Task: estimate the r²SCAN result for La5Si3 (10-12) (P63/mcm).
Answer: surface formation energy 0.81 J m⁻²

Q: What does r²SCAN give for Cu3AgBa4S4F4 (118) (P4/nmm)?
A: The surface formation energy is 0.55 J m⁻².

Task: estimate the r²SCAN result for tetragonal magnesium manganite (001).
Answer: surface formation energy 0.81 J m⁻²

Task: estimate the r²SCAN result for Al4ZnNb10 (001) (P42/mnm).
Answer: surface formation energy 2.33 J m⁻²

Q: What does r2SCAN+rVV10 give for the (100) surface of CdAlBS4 (I-4)?
A: The surface formation energy is 0.60 J m⁻².

Task: estimate the r2SCAN+rVV10 result for Be2GeTe4 (100) (I-42m).
Answer: surface formation energy 0.52 J m⁻²

Task: estimate the r2SCAN+rVV10 result for the (021) surface of CdThSe3 (Cmcm).
Answer: surface formation energy 0.70 J m⁻²

Q: What does r2SCAN+rVV10 give for the (21-1) surface of SnO2 (P21/c)?
A: The surface formation energy is 1.63 J m⁻².

Task: estimate the r2SCAN+rVV10 result for the (001) surface of LiInHf2S6 (I41/amd).
Answer: surface formation energy 0.62 J m⁻²

Task: estimate the r2SCAN+rVV10 result for SnGe6 (24-61) (R-3).
Answer: surface formation energy 1.20 J m⁻²

Task: estimate the r²SCAN result for FeThGe2 (001) (P21/m).
Answer: surface formation energy 1.10 J m⁻²

Q: What does r2SCAN+rVV10 give for Ba3KSbTe2 (11-2) (Cc)?
A: The surface formation energy is 0.57 J m⁻².

Q: What does r²SCAN give for Cu2Ca2Si (114) (I4/mmm)?
A: The surface formation energy is 0.43 J m⁻².

Q: What does r²SCAN give for MoAlZnO4 (01-12) (R3m) (remark: may be polar)?
A: The surface formation energy is 1.84 J m⁻².

Q: What does r²SCAN give for the (001) surface of Li2CaSiO4 (I-42m)?
A: The surface formation energy is 1.03 J m⁻².

Task: estimate the r²SCAN result for Co9LaGe4 (101) (I4/mcm).
Answer: surface formation energy 1.82 J m⁻²

Q: What does r²SCAN give for TaScGe (30-31) (P-62m)?
A: The surface formation energy is 1.91 J m⁻².

Task: estimate the r²SCAN result for ordered Na0.125Li1.875O (111) (F-43m).
Answer: surface formation energy 0.47 J m⁻²

Task: estimate the r²SCAN result for the (11-21) surface of ZrPtGa (P-62m).
Answer: surface formation energy 1.68 J m⁻²

Task: estimate the r²SCAN result for AlGa2Sc (10-11) (P-3m1).
Answer: surface formation energy 1.18 J m⁻²

Task: estimate the r²SCAN result for ZrSiO (041) (Cmcm).
Answer: surface formation energy 0.89 J m⁻²

Task: estimate the r²SCAN result for Hf3AgBa16O24 (1-10) (P-1).
Answer: surface formation energy 0.62 J m⁻²

Q: What does r²SCAN give for AlMnLa3S7 (11-20) (P63)?
A: The surface formation energy is 0.77 J m⁻².

Q: What does r²SCAN give for the (001) surface of Rb2GeBr4 (Pnma)?
A: The surface formation energy is 0.13 J m⁻².

Task: estimate the r²SCAN result for MoZr4Ge3 (110) (I4/mcm).
Answer: surface formation energy 1.91 J m⁻²

Task: estimate the r2SCAN+rVV10 result for the (111) surface of ThOS (P213).
Answer: surface formation energy 0.98 J m⁻²

Task: estimate the r²SCAN result for the (11-21) surface of Ti6O2N (P-31m).
Answer: surface formation energy 2.12 J m⁻²

Q: What does r²SCAN give for the (021) surface of Nb4PtZn2 (Cmmm)?
A: The surface formation energy is 2.24 J m⁻².

Task: estimate the r²SCAN result for Al2Fe9B9 (010) (Cmcm).
Answer: surface formation energy 1.14 J m⁻²

Q: What does r²SCAN give for the (110) surface of Li2HfAl (F-43m) (remark: perhaps lowered by a distortion)?
A: The surface formation energy is 0.84 J m⁻².

Q: What does r2SCAN+rVV10 give for AcSBr (121) (Pbca)?
A: The surface formation energy is 0.52 J m⁻².

Q: What does r2SCAN+rVV10 give for ZnGd3O (110) (Pm-3m)?
A: The surface formation energy is 1.25 J m⁻².